Mg₂CaZnO₄ [Pmm2] by PET-OMAD-S+D3(BJ) (machine-learned potential) (remark: doubtful: the cell and its end members may not have kept one structure) → energy of mixing from MgZnO2 and MgCaO2 in the Pmmn structure 26.25 meV/atom